We ran r²SCAN+rVV10 on Tl2U2HfTe6 [C2/m] and found that its main component V_zz of the EFG tensor at Tl is -3.38 ×10²¹ V/m², its electric field gradient asymmetry η at the thallium nucleus is 0.22, its main component V_zz of the EFG tensor at Hf is -5.81 ×10²¹ V/m², its electric field gradient asymmetry η at the hafnium nucleus is 0.29, its magnitude of the Hf quadrupole coupling constant is 474 MHz and its max. NQR freq. (Hf) is 101 MHz.
We ran r²SCAN+rVV10 on La8PTe4S3 [R-3m] and found that its compression modulus is 70 GPa.
When Sr2FeTeO6 [P-1] is calculated with r²SCAN+U, the site-averaged Fe spin moment (incl. induced contributions) is 4 Bohr magnetons.
When TaWO5 [C2/c] is calculated with r²SCAN+U, the shear modulus is 106 GPa, the elastic modulus (E) is 275 GPa, the Poisson's coefficient ν is 0.30, the mass density is 8.67 g/cm^3, the inverse volume compressibility is 216 GPa and the elastic anisotropy index Aᵁ is 2.8.
When defect chalcopyrite mercury gallium telluride is calculated with r²SCAN+rVV10, the compression modulus is 34 GPa.
We ran DFT-r2SCAN on Mg14ZrMn [Amm2] and found that its mean Bader basin volume V_Bader of Mg is 17.3 Å^3, its mean Bader basin volume V_Bader of Zr is 61.2 Å^3 and its mean Bader basin volume V_Bader of Mn is 47.7 Å^3.
We ran DFT-r2SCAN on La2Rh4AuAs3 [P-4m2] and found that its plasma frequency ω_p is 3.25 eV, its RMS Fermi velocity is 4.61 ×10⁵ m/s, its λ × ρ_0 is 22.7 ×10⁻¹⁶ Ω m², its ω_p,min is 2.74 eV, its ω_p,max is 3.48 eV and its figure of merit ρλ along the optimal transport axis is 19.0 ×10⁻¹⁶ Ω m².
We ran r²SCAN+U+rVV10 on TlNiSbCl6 [P312] and found that its magnetic moment is 0.00 μB per atom.
When Y3ZnN [Pm-3m] is calculated with DFT-r2SCAN, the reflectance at 450 nm is 49 %, the reflectance at 550 nm is 54 %, the reflectance at 633 nm is 45 % and the reflectance at 650 nm is 41 %.
We ran r²SCAN+rVV10 on Ta3Se8Br6 [P-1] and found that its Ta 5d projected DOS at the Fermi level (states/eV per Ta atom) is 0.18, its Se 4p projected DOS at the Fermi level (states/eV per Se atom) is 0.050 and its Br 4p projected DOS at the Fermi level (states/eV per Br atom) is 0.002.
We ran DFT-r2SCAN on Ba2Ga2Sn3 [C2/m] and found that its volume is 31.1 Å³ per atom.
When MgZnSe2 [Pnma] is calculated with r²SCAN+rVV10, the electron effective mass is 0.22 m0.